When Si-site In (site 1 of 2) in ordered Ge₁.₅Si₁.₅N₄ (space group C2, monoclinic) (1 in every 6 substituted) is calculated with PBEsol, the net spin moment of the cell is 0.999 μB and the largest spin moment on one atom is 0.099 μB.
When a sheet of MoO3-II (space group P21/m) (2 layers) is calculated with rVV10, the cleavage energy is 0.4 J/m2.
We ran SCAN on Ge-site Al (site 1 of 2) in HfTiGe₂O₈ (space group I4̄m2, tetragonal) (1 in every 4 substituted) and found that its net spin moment of the cell is 1 μB and its largest spin moment on one atom is 0.152 μB.
We ran MACE-MPA-0 (machine-learned potential) on Si-site Ga (site 4 of 4) in SiO₂ (space group P1, triclinic) (1 in every 8 substituted) and found that its substitution energy is 4.4 eV.
When HfZrNbN₃ (space group P3m1, trigonal) is calculated with PBE, the formation energy is -1.5 eV/atom.
When HfZr₂VN₄ (space group Cmmm, orthorhombic) is calculated with MACE-MPA-0 (machine-learned potential), the transverse speed of sound in a polycrystal is 3.724 km/s and the elastic Debye temperature is 548.6 K.
We ran MS2 on the (10-10) surface of HfN (space group P63/mmc) (5.5 Å film) (remark: doubtful: it includes the strain energy of another functional's geometry) and found that its surface energy is 2.2 J/m2.
We ran PBE on Sn substituting for In in In2PSb (space group P-4m2) (12.5% Sn) and found that its lattice constant a is 4.478 Å, its lattice constant c is 6.320 Å, its mean distance from the doped site to its 4 nearest neighbours is 2.774 Å and its change in volume per atom is 1.434 %.